## TaSe$_2$ (tantalum diselenide), ultrathin sheet
r2SCAN meta-GGA results
average DOS within approximately ±0.2 eV of the Fermi level: 0.572 states/eV per atom

## rock-salt lanthanum arsenide [Fm$\bar{3}$m], under biaxial strain of -2% in the (001) plane
DFT (PBE) results
remark: doubtful
average DOS within approximately ±0.2 eV of the Fermi level: 0.113 states/eV per atom

## MoO$_6$Te, ultrathin sheet, under an in-plane biaxial strain of +3%
DFT (PBE) results
average DOS within approximately ±0.2 eV of the Fermi level: 0.307 states/eV per atom
strain energy per atom: 11.29 meV/atom
average in-plane stress σ$_{2D}$ (+ tensile, − compressive): 2.438 N/m

## Fe2CoNi2 [I4mm]
r2SCAN meta-GGA results
average DOS within approximately ±0.2 eV of the Fermi level: 0.696 states/eV per atom
spin polarization around the Fermi energy: -60.03 %
highest spin magnetic moment among all atomic sites: 2.759 μB

## NbWS3Se [P3m1], +1.5% biaxial strain in the (0001) plane
DFT-LDA results
average DOS within approximately ±0.2 eV of the Fermi level: 0.471 states/eV per atom

## FeGeNi$_2$ [P4/mmm], under biaxial strain of +2% in the (001) plane
DFT-LDA results
remark: not the ground state
average DOS within approximately ±0.2 eV of the Fermi level: 0.891 states/eV per atom
mean carrier speed at the Fermi energy: 1.890 10⁵ m/s
spin polarization around the Fermi energy: -66.05 %
highest spin magnetic moment among all atomic sites: 2.131 μB

## simple cubic antimony, P = 0.5 GPa
PW91 results
average DOS within approximately ±0.2 eV of the Fermi level: 0.499 states/eV per atom
mean carrier speed at the Fermi energy: 15.63 10⁵ m/s

## PPbSbZn$_2$ [P4mm]
DFT (PBEsol) results
remark: doubtful
average DOS within approximately ±0.2 eV of the Fermi level: 0.395 states/eV per atom

## HfN$_3$TaTi [P3m1]
DFT (PBE) results
average DOS within approximately ±0.2 eV of the Fermi level: 0.391 states/eV per atom

## face-centered cubic palladium
optB88-vdW results
average DOS within approximately ±0.2 eV of the Fermi level: 2.215 states/eV per atom
mean carrier speed at the Fermi energy: 2.724 10⁵ m/s
Hill-averaged shear modulus G$_H$: 40.27 GPa
polycrystalline Young's modulus (Hill): 111.9 GPa
elastic constant C$_{11}$: 193.4 GPa
elastic constant C$_{12}$: 155.9 GPa
measured: shear modulus 43.5 GPa (fcc), Young's modulus 117 GPa (99.5% purity), C11 227.1 GPa (fcc, 298 K), C12 175.2 GPa (280 K)

## GaH$_2$LaTe$_2$ [Pmm2]
DFT (PBE) results
average DOS within approximately ±0.2 eV of the Fermi level: 0.221 states/eV per atom

## Mn$_2$P (dimanganese phosphide) [P$\bar{6}$2m], without spin polarization
revTPSS results
remark: doubtful: the average over energy may be far from the value at the Fermi level itself, and can even change the other way
average DOS within approximately ±0.2 eV of the Fermi level: 1.042 states/eV per atom

## CuZr [R$\bar{3}$m]
DFT (PBE) results
average DOS within approximately ±0.2 eV of the Fermi level: 1.187 states/eV per atom
mean carrier speed at the Fermi energy: 3.564 10⁵ m/s
energy relative to the Cm phase: 307.8 meV/atom

## C$_6$Nb$_2$SrTa [Cm], under biaxial strain of -2.4% in the (010) plane
DFT (PBE) results
average DOS within approximately ±0.2 eV of the Fermi level: 0.397 states/eV per atom
strain energy per atom: 10.58 meV/atom
mean in-plane stress (negative in compression): -5.639 GPa

## CoGePtSi [Pm]
DFT (PBEsol) results
average DOS within approximately ±0.2 eV of the Fermi level: 0.230 states/eV per atom

## MnFePd6 [P4/mmm]
optB86b-vdW results
average DOS within approximately ±0.2 eV of the Fermi level: 0.747 states/eV per atom
spin polarization around the Fermi energy: -14.34 %
highest spin magnetic moment among all atomic sites: 3.821 μB